First-principles data

compound, space group, theory, remark, excess enthalpy over a mechanical mixture of P4/mmm TaCuZn2 and P4/mmm TaAuZn2 [meV per atom]
Zn6AuCu2Ta3, "Cmmm, orthorhombic", AM05, doubtful: it includes the strain energy of another functional's geometry, -0.623